DFT results

TaNbAsP(010) (space group Imm2), t_film = 10.2 Å; DFT (LDA) (remark: doubtful: it includes the strain energy of another functional's geometry); surface energy 2.90 J/m²
Ge2SiN4 (space group P21/m), (010) surface, 7.6 Å film; DFT (PBE) (remark: doubtful: it includes the strain energy of another functional's geometry); surface energy 2.16 J/m²
PdNiGe(100) (space group P4/nmm), t_film = 9.1 Å; PET-OMAD-S (machine-learned potential); surface energy 1.68 J/m²
CrNiTe2(11-20) (space group P-3m1), t_film = 8.0 Å; PET-OMat-S (machine-learned potential); surface energy 0.45 J/m²